Computed values

* trigonal Sr6Pt2Au (P-31m), (10-11) surface plane, 9.5 Å thick layer: GGA-PBEsol surface energy 0.54 J/m²
* MgZnTe2 (Pnma), neutral Te vacancy (next to 1 Mg and 3 Zn), 32-atom cell, from the pure elements: r²SCAN formation energy E_f 3.02 eV
* tetragonal W2Cr4GeSi (P4/mmm): LDA calculated energy gap 0.00 eV
* monoclinic Nb3B4 (C2/m), substitutional Ta on the Nb site (Ta_{Nb}) (7-fold site), sublattice concentration 1/15: r²SCAN DOS within ~0.4 eV of E_F 0.285 states/eV per atom
* BaSrAg2P2 (P-3m1), Ge substituting for P, 1 in 8: GGA-PBEsol substitution energy E_sub 1.13 eV
* rhombohedral Bi (R-3m), Sb at a substitutional site (Sb_{Bi}), sublattice concentration 1/32: LDA substitution energy E_sub 0.03 eV
* HfNi8 (I4/mmm), (100) surface, 7.6 Å film: r²SCAN (remark: doubtful) work function φ 4.56 eV
* tetragonal Sr8Ca (I4/mmm), (101) surface plane, 10.6 Å thick layer: HSE DOS within ~0.2 eV of E_F 1.089 states/eV per atom
* 2H-WS2, substitutional Ru on the W site (Ru_{W}), sublattice concentration 1/8: vdW-DF-C09 (remark: doubtful: the moment doesn't fit the electron count, so bands are partly filled on this k-mesh) total spin magnetic moment of the cell 0.859 μB, largest on-site spin moment 0.406 μB
* tetragonal NaAlI4 (I-4), (100) surface plane, 10.7 Å thick layer: r²SCAN electron affinity χ 2.35 eV
* orthorhombic TaW3Mo4 (Immm): PET-OMat-S (machine-learned potential) enthalpy of formation -0.06 eV atom⁻¹
* WGe2 (Pnma), (100) surface, 6.4 Å film: GGA-PBEsol work function φ 4.90 eV